| Compound | Space group | System | Theory | Remark | Hole capture cross-section σp at 300 K via direct multiphonon emission, defect charge q = -1 before capture [cm²] | Hole capture cross-section σp at 150 K via direct multiphonon emission, defect charge q = -1 before capture [cm²] | Hole capture cross-section σp at 450 K via direct multiphonon emission, defect charge q = -1 before capture [cm²] | Nonradiative hole capture coefficient at 300 K, direct multiphonon emission, for a centre initially in charge state -1 [cm³/s] | Apparent activation energy Eσ for hole capture at charge -1, from the cross-section near 300 K [eV] |
|---|---|---|---|---|---|---|---|---|---|
| monoclinic HfO2 | P21/c | Na on Hf's site, net spin 1 μB at charge 0 and 0 μB at charge -1, in a metastable form at charge 0 | HSE06 + one-dimensional multiphonon theory | the host also self-traps holes; from an extrapolated curve; near or past the s-wave limit, so it only shows fast capture; such values missed their lab check badly, and real capture can be far faster | 4.3e-13 | 9.3e-13 | 2.6e-13 | 2.8e-06 | -0.03 |